cubic Li$_{3}$In(1 1 0) surface (Fm-3m), 4.7 Å film by r2SCAN meta-GGA (remark: doubtful) -> N(E) within ~0.2 eV of E$_{F}$ 0.387 states/eV per atom
hexagonal close-packed lithium(0001) surface, 5.0 Å film by DFT-LDA -> N(E) within ~0.2 eV of E$_{F}$ 0.553 states/eV per atom
orthorhombic Ti$_{2}$CSi(1 0 0) surface (Imm2), 4.4 Å film by DFT (PBEsol) -> N(E) within ~0.2 eV of E$_{F}$ 0.915 states/eV per atom
CaBGeP, (100) film, about 8 Å thick (on the ordered crystal's own axes), with Si for the outermost Ge by DFT (PBEsol) -> N(E) within ~0.2 eV of E$_{F}$ 0.254 states/eV per atom
PtGe2 (Pnnm), (010) surface, 9.4 Å film by rSCAN -> N(E) within ~0.2 eV of E$_{F}$ 0.540 states/eV per atom
monoclinic TiTaGe$_{2}$Si$_{2}$ (C2) by WC -> N(E) within ~0.2 eV of E$_{F}$ 0.301 states/eV per atom
monoclinic Hf$_{3}$Zr$_{2}$N$_{5}$(1 0 0) surface (C2/m), 9.3 Å film by DFT (PBE) -> N(E) within ~0.2 eV of E$_{F}$ 0.314 states/eV per atom
NaTl-type LiZn(1 1 1) surface (Fd-3m), 14.2 Å film by DFT-LDA -> N(E) within ~0.2 eV of E$_{F}$ 0.344 states/eV per atom
LiGa3 (Pm-3m) by vdW-DF-cx -> N(E) within ~0.2 eV of E$_{F}$ 0.339 states/eV per atom, ⟨v$_{F}$⟩ 12.57 10⁵ m/s
tetragonal MnAu$_{2}$(0 0 1) surface (I4/mmm), 13.0 Å film by DFT (PBEsol) -> N(E) within ~0.2 eV of E$_{F}$ 0.502 states/eV per atom, spin polarization ratio near the Fermi energy -41.53 %, maximum local spin moment 3.797 μ_B
orthorhombic TiVSi$_{4}$(1 1 0) surface (F222), 8.1 Å film by DFT (PBE) -> N(E) within ~0.2 eV of E$_{F}$ 0.672 states/eV per atom
monoclinic MnCoGe$_{2}$ (C2/m) by DFT (PBEsol) -> N(E) within ~0.2 eV of E$_{F}$ 0.655 states/eV per atom, spin polarization ratio near the Fermi energy 34.36 %, maximum local spin moment 0.795 μ_B
WC-type niobium nitride(11-20) surface, 4.4 Å film by DFT (PBEsol) -> N(E) within ~0.2 eV of E$_{F}$ 0.904 states/eV per atom
rhombohedral Ni$_{2}$Al$_{5}$(11-20) surface (R-3m), 5.6 Å film by DFT-LDA (remark: doubtful) -> N(E) within ~0.2 eV of E$_{F}$ 0.619 states/eV per atom
trigonal Cu$_{2}$ZrP$_{2}$(0001) surface (P-3m1), 18.2 Å film by vdW-DF-C09 -> N(E) within ~0.2 eV of E$_{F}$ 0.163 states/eV per atom
monoclinic CoGe (C2/m), (100) surface, 11.4 Å film by r2SCAN meta-GGA -> N(E) within ~0.2 eV of E$_{F}$ 0.624 states/eV per atom
hexagonal molybdenum mononitride(11-20) surface (P6$_{3}$/mmc), 4.3 Å film by DFT (PBE) -> N(E) within ~0.2 eV of E$_{F}$ 0.475 states/eV per atom
PrNi2B2C (I4/mmm) by r2SCAN meta-GGA -> N(E) within ~0.2 eV of E$_{F}$ 0.514 states/eV per atom, spin polarization ratio near the Fermi energy 34.39 %, maximum local spin moment 1.845 μ_B
Fe4Co (I4/mmm) by AM05 -> N(E) within ~0.2 eV of E$_{F}$ 0.598 states/eV per atom, spin polarization ratio near the Fermi energy 16.04 %, maximum local spin moment 2.628 μ_B
hexagonal CoCu(11-20) surface (P-6m2), 3.7 Å film by WC -> N(E) within ~0.2 eV of E$_{F}$ 1.067 states/eV per atom, spin polarization ratio near the Fermi energy -64.18 %, maximum local spin moment 1.950 μ_B
Ti3Co2NiSi3 (Amm2) by DFT (PBE) -> N(E) within ~0.2 eV of E$_{F}$ 0.747 states/eV per atom
cubic tantalum carbide(1 1 0) surface (F-43m), 15.3 Å film by DFT (PBE) -> N(E) within ~0.2 eV of E$_{F}$ 0.355 states/eV per atom
monoclinic Hf$_{3}$S$_{2}$Se$_{2}$Te$_{2}$ (C2/m) by DFT-LDA (remark: doubtful: the average over energy may be far from the value at the Fermi level itself, and can even change the other way) -> N(E) within ~0.2 eV of E$_{F}$ 0.116 states/eV per atom
AuAg3 (P63/mmc), (0001) surface, 7.2 Å film by DFT (PBE) (remark: doubtful) -> N(E) within ~0.2 eV of E$_{F}$ 0.476 states/eV per atom